Simulation summary

DD-PBE0 on HSE06 geometries run on baddeleyite-type HfO2, Ca substitutional on Hf complexed with an interstitial Cu atom (Ca_Hf–Cu_i), charge +2, spin 1/2, about C1 symmetry, nucleus: O with 3 Hf at 2.12 to 2.16 Å and 1 O at 2.30 Å, 2.3 Å from the atom with the most spin finished: ¹⁷O isotropic hyperfine coupling constant = -56.1 MHz, anisotropic part b of the ¹⁷O hyperfine interaction (A∥ = a_iso + 2b) = -69.3 MHz, ¹⁷O quadrupolar coupling constant CQ = -7.05 MHz, spin density integrated over the atom's Voronoi cell = 0.429 electrons
PBEsol on HSE06 geometries run on α-Al2O3 [R-3c], Ca on Al's site next to Zr on Al's site, charge +2, spin 1, about C1 symmetry, nucleus: O with 3 Al at 1.86 to 1.93 Å, 1 Ca at 2.14 Å and 1 O at 2.14 Å, 2.14 Å from the atom with the most spin finished: ¹⁷O isotropic hyperfine coupling constant = -22.3 MHz, anisotropic part b of the ¹⁷O hyperfine interaction (A∥ = a_iso + 2b) = -28.5 MHz, ¹⁷O quadrupolar coupling constant CQ = -4.69 MHz, spin density integrated over the atom's Voronoi cell = 0.354 electrons